When Sn substituting for As (next to 1 Al, 1 Ga and 2 In) in InGaAlAs3 (C2) (1 in 18) is calculated with N12 (remark: doubtful: it includes the strain energy of another functional's geometry), the energy of substitution is 1.73 eV. We ran SevenNet-l3i5 (machine-learned potential) on a scandium atom occupying a cadmium lattice site in CdGeP2 chalcopyrite (on 1 of 8 sublattice sites) and found that its energy of substitution is -1.79 eV. We ran vdW-DF2 on a gold atom occupying an iridium lattice site in Ca4Ir intermetallic (No. 221) (on 1 of 8 sublattice sites) (remark: doubtful: it includes the strain energy of another functional's geometry) and found that its energy of substitution is -0.43 eV. We ran r2SCAN on a mercury atom occupying an indium lattice site (site 2 of 2) in In3AlAs2Sb2 (No. 38) (on 1 of 12 sublattice sites) and found that its energy of substitution is 1.19 eV. We ran MS1 on a molybdenum atom occupying a tungsten lattice site in WMn4Ru intermetallic (No. 216) (on 1 of 4 sublattice sites) (remark: doubtful: it includes the strain energy of another functional's geometry) and found that its energy of substitution is 0.06 eV. We ran PBEsol on Be substituting for Fe in FeB (Cmcm) (1 in 12) and found that its energy of substitution is 0.43 eV. When a silicon atom occupying a germanium lattice site in alpha-GeSe (on 1 of 16 sublattice sites) is calculated with PET-OMAD-S (machine-learned potential) (remark: doubtful: it includes the strain energy of another functional's geometry), the energy of substitution is 0.39 eV. We ran r²SCAN+D3(BJ)-ATM on Si substituting for N in In4NP3 (Pmm2) (1 in 4) and found that its energy of substitution is 0.85 eV.